First-principles data

At the r²SCAN level, Cd2ZnC10N4O8H14Cl4 (space group P-1) (remark: doubtful) shows a m_e* of 6.54 m_e. According to r²SCAN, monoclinic InSbF6 (space group C2/m) (under uniaxial strain of +1.5% in the [100] direction) (remark: doubtful) has a m_e* of 0.57 m_e. According to GGA-PBEsol, monoclinic BaSrLaTaO6 (space group Cm) (uniaxial strain ∥ [001]: +3%, transverse dimensions constant) has a m_e* of 0.87 m_e. According to HSE, an ultrathin sheet of NbSe2Cl2 (uniaxial strain of -1% in the sheet plane, transverse to the shortest primitive vector) has a m_e* of 1.21 m_e. At the r²SCAN level, orthorhombic silver thioarsenate (space group Pmn2_1) (pressurized to 0.5 GPa) shows a m_e* of 0.20 m_e. According to GGA-PBEsol, CuS2O7 (space group P-1) (remark: doubtful) has a m_e* of 2.41 m_e. According to HSE, monoclinic CsRbAgAs (space group P2_1/m) has a m_e* of 0.31 m_e. At the r2SCAN+D3(BJ)-ATM level, triclinic C7H8O2Te (space group P-1) (pressurized to 1 GPa) shows a m_e* of 1.99 m_e. At the LDA level, r-boron nitride (space group R3m) (pressurized to 1.5 GPa) shows a m_e* of 0.48 m_e. According to GGA-PBEsol, BaCa2ZnSi2O8 (space group P-3m1) has a m_e* of 0.40 m_e. According to HSE, trigonal Al5InP2As4 (space group P3m1) has a m_e* of 0.32 m_e. At the optB86b-vdW level, trigonal CsHgCoH6 (space group P312) (pressurized to 3 GPa) shows a m_e* of 1.04 m_e. According to HSE, rhombohedral BaSrLa2CoTe2O12 (space group R3) has a m_e* of 0.58 m_e. At the r²SCAN level, tetragonal CdTiN2 (space group I-42d) (at the lattice parameters of ZnTiN2) shows a m_e* of 0.51 m_e. According to EV93, hexagonal xenon (space group P6_3/mmc) (pressurized to 1.5 GPa) has a m_e* of 0.38 m_e. According to HSE06+D3(BJ), monoclinic C4H4N6S2 (space group C2/c) (remark: doubtful) has a m_e* of 4.56 m_e. At the HSE level, monoclinic Lu2ScAlO6 (space group C2/m) (under uniaxial strain of -3% in the [010] direction) shows a m_e* of 0.57 m_e. At the HSE level, Cs2TlCl5 (space group I4mm) (+0.75% uniaxial strain along [110]) shows a m_e* of 0.72 m_e. According to r²SCAN, tetragonal Li4Sr4Bi3Sb (space group I4mm) (under uniaxial strain of +0.75% in the [100] direction) (remark: doubtful) has a m_e* of 0.53 m_e. According to r²SCAN, orthorhombic LiAlHf2O6 (space group Pmm2) has a m_e* of 0.51 m_e. At the HSE06+D3(BJ) level, C3H5N3O8 (space group Cmc21) (-1.5% biaxial strain in the (001) plane, other dimensions held) (remark: doubtful) shows a m_e* of 5.84 m_e. At the r²SCAN level, orthorhombic Ca4N2Se (space group Cmcm) shows a m_e* of 0.40 m_e. At the WC level, tetragonal Cs2SeCl2Br4 (space group I4/mmm) shows a m_e* of 0.57 m_e. At the GGA-PBEsol level, AgZn2ScSe4 (space group Pm) shows a m_e* of 0.27 m_e. At the GGA-PBEsol level, LaAlHfO5 (space group C2/c) shows a m_e* of 0.63 m_e. According to rVV10, monoclinic C3Cl3N3 (space group C2/c) (pressurized to 2 GPa) has a m_e* of 2.09 m_e. According to vdW-DF-C09, Mg2Hg2ZnTe5 (space group I-4m2) (-1% biaxial strain in the (001) plane) has a m_e* of 0.07 m_e. According to HSEsol, beta-O (space group R-3m) (-2% biaxial strain in the (0001) plane) has a m_e* of 2.55 m_e. At the r²SCAN level, orthorhombic MgV2O5 (space group Cmcm) (pressurized to 3 GPa) shows a m_e* of 2.61 m_e. At the HSE level, CdZrSi2O7 (space group C2) shows a m_e* of 0.55 m_e. At the GGA-PBEsol level, rhombohedral InGaSc5Sb7 (space group R3m) (remark: doubtful: the gap is so narrow that the bands may be inverted) shows a m_e* of 0.07 m_e. At the rev-vdW-DF2 level, monoclinic Sn2ZnO3 (space group P2_1/m) shows a m_e* of 1.26 m_e.